Simulation summary

Cu4ZnGe (space group Cmcm) was studied in DFT (r2SCAN), where its imaginary part of the interband dielectric function at 0.5 eV equals 135, its imaginary part of the interband dielectric function at 0.75 eV equals 60, its imaginary part of the interband dielectric function at 1 eV equals 36, its imaginary part of the interband dielectric function at 1.25 eV equals 25, its imaginary part of the interband dielectric function at 1.5 eV equals 21 and its imaginary part of the interband dielectric function at 2 eV equals 14.
CsGdNb6Cl18 (space group R3) was studied in r²SCAN+rVV10, where its calculated smallest direct band-gap energy Eg,dir equals 1.21 eV.
Na2AlF5 (space group Cmcm) was studied in r²SCAN with spin–orbit coupling, where its r2SCAN band gap with spin-orbit coupling equals 7.34 eV.
Within r²SCAN+rVV10, RbHCl2 (space group R-3m) is found to have a calculated bandgap energy of 5.86 eV.
Within DFT (r2SCAN), T′-phase Eu2CuO4 is found to have an incompressibility of 149 GPa.
Within DFT (r2SCAN), Rh2HfAl (space group Fm-3m) is found to have a total spin magnetization with SOC of 0.00 μB per formula unit.
Within r²SCAN+U, Ni2FeSbO6 (space group R3) is found to have an incompressibility of 199 GPa.
Ag2Zn(CO3)2 (space group C2/m) was studied in DFT (r2SCAN), where its average Bader charge of Ag equals 0.74 e, its average Bader charge of Zn equals 1.50 e, its average Bader charge of C equals 2.35 e and its average Bader charge of O equals -1.28 e.